First-principles data

With r2SCAN+rVV10, we obtain for Ca3YSc3Te8 [R-3m] a states at the Fermi level per eV per atom of its element (Ca 3d) of 0.22, a states at the Fermi level per eV per atom of its element (Y 4d) of 0.38, a states at the Fermi level per eV per atom of its element (Sc 3d) of 1.29, a states at the Fermi level per eV per atom of its element (Te 5s) of 0.003 and a states at the Fermi level per eV per atom of its element (Te 5p) of 0.048.
With r2SCAN+rVV10, we obtain for the cesium potassium hafnium sulfide CsKHfS3 [C2/c] a distance to the next valence band of 0.08 eV.
With r²SCAN, we obtain for intermetallic Y4Ir3Pd [P4/mmm] an interband ε2 (3 eV) of 8.1 and an interband ε2 (5 eV) of 12.
Calculations on Cu(NO3)2 [P-1] with r2SCAN+rVV10 yield an electron mass within layers of 6.4 m_e, an electron density of states mass of 11 m_e, an effective density of conduction states at 300 K of 8.7e+20 per cm³, a distance to the next conduction band of its spin of 1.59 eV, a distance to the conduction bottom of the other spin of 1.54 eV and a hole mass of 4.7 m_e.
With r²SCAN, we obtain for TiRhZn [P-3m1] a volume of 14 Å³ per atom.
Calculations on intermetallic HfIrPdGa [F-43m] with r²SCAN yield a states at Fermi level with spin-orbit coupling of 0.50 per eV per atom.
With r²SCAN, we obtain for Ba3AgSi2O8 [C2/m] an electron mass (along b) of 3.4 m_e, an electron mass (at 14° from [101]) of 3.5 m_e and an electron mass (at 21° from c) of 28 m_e.
Calculations on the plutonium tungsten oxide PuWO6 [R-3] with r²SCAN yield an energy above hull of 168 meV/atom, a cohesive energy of 5.87 eV/atom, a density of 7.50 g/cm³ and a formation energy with spin-orbit coupling of -2.386 eV/atom.
With r2SCAN+rVV10, we obtain for the silver palladium telluride AgPd2Te4 [P2/m] a width of hyperbolic range of 0.00 eV and a mean interband ε2 from 800 to 2500 nm of 42.
Calculations on intermetallic SrPdAg4 [P-6m2] with r²SCAN yield an absorption of a small sphere in water (400 to 700 nm) of 35 μm²/μm³ and an absorption of a small sphere in water (700 to 1350 nm) of 4.1 μm²/μm³.
With r²SCAN, we obtain for intermetallic Ca3Zn9Al2 [Immm] a colour CIELAB (L*) of 85, a colour CIELAB (a*) of 2, a colour CIELAB (b*) of 0.00 and a colour CIELAB (C*) of 2.
Calculations on HfTiCN [R3m] with r²SCAN yield a plasma frequency of 6.10 eV, a rms Fermi velocity of 7.21 ×10⁵ m/s, a resistivity times mean free path of 9.89 ×10⁻¹⁶ Ω m², a lowest plasma frequency of 6.06 eV, a highest plasma frequency of 6.12 eV and a resistivity times mean free path along best axis of 9.81 ×10⁻¹⁶ Ω m².